When V₃Ir₂CrO₁₂ (Imma) is calculated with r2SCAN+U (remark: the magnetic order is undecided), the magnetization M is 0.17 Bohr magnetons per atom.

We ran DFT-PBEsol on Ta₉C₅ (R3̄m) and found that its magnetization M is 0.00 Bohr magnetons per atom.

We ran DFT-r2SCAN on Cr₄MgCu₂S₈ (R3̄m) (remark: the magnetic order is undecided) and found that its magnetization M is 0.80 Bohr magnetons per atom.

We ran DFT-r2SCAN on Ba7Cl2F12 (P-6) and found that its magnetization M is 0.00 Bohr magnetons per atom.